Simulation summary

* H/4H-SiC(0001) at a coverage of one H on every surface Si site, etch step (*C)3Si• + CHF3(g) → (*C)3SiF + CHF2(g) (the dangling bond taking F from CHF3), 0.98 nm² surface cell: rev-vdW-DF2//r²SCAN+rVV10 (remark: not checked against measurements; on the hexagonally stacked one of this polytype's two terraces) ΔE_ads prior to reaction (< 0 when bound) -0.13 eV, ΔE (separated reactants → separated products) -1.03 eV, E(adsorbed products) − E(separated reactants) -1.16 eV, energy required to desorb the volatile reaction product 0.13 eV
* corundum (aluminium oxide), Ru_Al defect, charge +1, spin 1, about C1 symmetry, nucleus: Al with 6 O at 1.83 to 2.00 Å, 2.85 Å from the atom with the most spin: PBEsol on HSE06 geometries (remark: the isotropic part lacks core polarization) isotropic ²⁷Al HFCC 6.04 MHz, b(²⁷Al) = (A∥ − A_iso)/2 0.94 MHz
* OH-covered SiO2 (101) surface (α-cristobalite model) with 4.9 (Si-O)3Si-OH groups per nm², etch step (*NH)(*O)2SiF + HF(g) + NH3(g) → (*O)2SiF2···*NH2 + NH3(g) (HF adding across the Si-N back bond, with NH3 as the proton's relay; NH in place of one of the site's O neighbours), 1.63 nm² surface cell: HSE06-D3(BJ)//r²SCAN+rVV10 (remark: not checked against measurements) ΔE_rxn (separated reactants → separated products) -0.45 eV, reaction energy to the adsorbed products, referenced to the separated reactants, excluding desorption -1.06 eV, desorption energy of the gaseous reaction product 0.61 eV
* HF2⁻ etching of the B–N bond of B(NH2)2–NHB(NH2)2 in water, a cluster representation of boron nitride, 1 M etchant, 3 more waters treated explicitly, associative channel: r²SCAN-D4/SMD//B3LYP-D4 (remark: this method missed its lab check) G(product complex) − G(separated reactants) at 25 °C -18.3 kJ mol⁻¹